r2SCAN+rVV10 predicts that Ca2FeSbO6 (space group P21/c, #14) (remark: not the ground state) has a maximum local spin moment of 4.072 Bohr magnetons. hybrid DFT (HSE06) gives a neutral I vacancy in a sheet of BaPbI (24-atom cell) a maximum local spin moment of 0.073 Bohr magnetons. hybrid DFT (HSE06) predicts that the (001) scandium chromite surface (space group Pnma, #62) (5.0 Å thick layer) (remark: not the ground state) has a maximum local spin moment of 2.514 Bohr magnetons. LDA+U predicts that CuSO3 (space group C2/m, #12) has a maximum local spin moment of 0.549 Bohr magnetons. HSEsol gives a two-dimensional structure of chromium selenide bromide (space group P3m1, #156) (3 layers thick) a maximum local spin moment of 3.224 Bohr magnetons. r2SCAN+D3(BJ) predicts that S substituting for Br in K2PtBr4 (space group P4/mmm) (1 in 16) (remark: doubtful: the result may have an error that comes from the set-up or the analysis) has a maximum local spin moment of 0.385 Bohr magnetons. hybrid DFT (HSE06) predicts that Mn3Pt12Ga (space group P4/mmm, #123) has a maximum local spin moment of 4.354 Bohr magnetons. hybrid DFT (HSE06) gives V2Au3 (space group P4/nmm) a maximum local spin moment of 1.976 Bohr magnetons. hybrid DFT (HSE06) gives Nb substituting for Si in Lu2Si2O7 (space group C2/m) (1 in 6) (remark: doubtful: two programs disagree under PBEsol) a maximum local spin moment of 0.474 Bohr magnetons. optPBE-vdW gives a sheet of VSCl (space group C2/m) (1 layer) a maximum local spin moment of 1.870 Bohr magnetons. WC predicts that PdFeCl4 (space group I-4, #82) has a maximum local spin moment of 3.408 Bohr magnetons. BLYP predicts that the (11-20) RbCrSe2 surface (space group R3m, #160) (5.7 Å thick layer) has a maximum local spin moment of 3.353 Bohr magnetons. rVV10 gives the neutral point defect C_i in CuN3C3H4Cl (space group P-1, #2) (24 atoms per supercell) (remark: doubtful: differences from other cells or methods may come from unequal k-meshes, smearings or other settings) a maximum local spin moment of 0.327 Bohr magnetons. DD-RSH-CAM predicts that a neutral H interstitial in KAt (space group Fm-3m) (32-atom cell) (remark: doubtful: differences from other cells or methods may come from unequal k-meshes, smearings or other settings) has a maximum local spin moment of 0.342 Bohr magnetons. DFT (PBEsol) gives γ-copper(II) molybdate (space group P-1, #2) a maximum local spin moment of 0.546 Bohr magnetons. DFT (r2SCAN) gives the neutral point defect v_Fe in Ba3Fe2InO9 (space group P-3m1, #164) (30 atoms per supercell) a maximum local spin moment of 2.660 Bohr magnetons.